DFT results

crystal; space group; case; theory; remark; result
ZrTa2C3; I4/mmm; -; PBEsol; -; (ρλ)_c 8.799 10⁻¹⁶ Ω m²
LaRuSi; P4/nmm; -; PBEsol; -; (ρλ)_c 11.96 10⁻¹⁶ Ω m²
B2 ZrRu; Pm-3m; -1.5% isotropic strain within the (001) plane; PBE; -; "(ρλ)_c 17.58 10⁻¹⁶ Ω m²; elastic strain energy 8.696 meV/atom; ⟨σ_∥⟩ (tension positive) -5.369 GPa"
B2 CoAl; Pm-3m; +2% [001] uniaxial strain, lateral dimensions fixed; PBEsol; -; "(ρλ)_c 13.99 10⁻¹⁶ Ω m²; elastic strain energy 4.333 meV/atom; uniaxial stress (tension positive) 5.646 GPa"
AuAg2Sn; P-6m2; -; r2SCAN; -; "(ρλ)_c 13.10 10⁻¹⁶ Ω m²; polycrystalline Poisson's ratio ν (Hill average) 0.454; v_L (polycrystal) 2.917 km s⁻¹; shear sound speed (polycrystalline) 0.849 km s⁻¹; Θ_D (elastic) 107.0 K"
Zr2Si; I4/mcm; -; r2SCAN; -; (ρλ)_c 11.97 10⁻¹⁶ Ω m²
P-Ti3AlC; -; -2.25% biaxial strain parallel to (001), zero out-of-plane strain; PBEsol; -; "(ρλ)_c 13.88 10⁻¹⁶ Ω m²; elastic strain energy 19.96 meV/atom; ⟨σ_∥⟩ (tension positive) -10.60 GPa"
Zr2Ga; I4/mcm; on the lattice of Zr2Ni; PBEsol; -; (ρλ)_c 8.590 10⁻¹⁶ Ω m²
Sc2Co; I4/mcm; -; r2SCAN; -; (ρλ)_c 24.29 10⁻¹⁶ Ω m²
hexagonal close-packed Os; -; -; r2SCAN; -; (ρλ)_c 4.353 10⁻¹⁶ Ω m²
delta-Al3Ni2; -; +1% strain applied along the [0001] axis; PBEsol; -; "(ρλ)_c 18.36 10⁻¹⁶ Ω m²; uniaxial stress (tension positive) 2.833 GPa"
Hf2Ge; I4/mcm; -; r2SCAN+D3(BJ)-ATM; -; (ρλ)_c 10.81 10⁻¹⁶ Ω m²
TiZr2N3; I4/mmm; on the lattice of HfZr2N3; PBEsol; -; (ρλ)_c 13.36 10⁻¹⁶ Ω m²
W3Mo2; I4/mmm; -; PBEsol; -; (ρλ)_c 7.538 10⁻¹⁶ Ω m²
TiZrN2; P-6m2; -; PBEsol; -; (ρλ)_c 8.081 10⁻¹⁶ Ω m²
BaSi2; R-3m; -; PBEsol; -; (ρλ)_c 25.42 10⁻¹⁶ Ω m²
TiWGe2; P4mm; -; PBEsol; doubtful; (ρλ)_c 25.60 10⁻¹⁶ Ω m²
TaWSi4; P4/mmm; -; r2SCAN; -; (ρλ)_c 63.49 10⁻¹⁶ Ω m²
Ru2GeHf; P4/mmm; -; PBE; -; "(ρλ)_c 74.52 10⁻¹⁶ Ω m²; modulus of rigidity (Hill average) 68.94 GPa; VRH Young's modulus 185.6 GPa; elastic stiffness constant C11 327.7 GPa; elastic stiffness constant C12 155.9 GPa; elastic stiffness constant C13 119.5 GPa"
α-Ta2C; P-3m1; at 3 GPa; PBEsol; -; (ρλ)_c 19.84 10⁻¹⁶ Ω m²
hexagonal WC; P-6m2; -; LDA (VWN); -; (ρλ)_c 27.04 10⁻¹⁶ Ω m²
rutile-type IrO2; -; -; PBEsol; -; (ρλ)_c 15.24 10⁻¹⁶ Ω m²
Pt2Al3; P-3m1; under 20 GPa pressure; PBEsol; -; (ρλ)_c 26.09 10⁻¹⁶ Ω m²
LaIrSi3; I4mm; -; r2SCAN; -; (ρλ)_c 18.18 10⁻¹⁶ Ω m²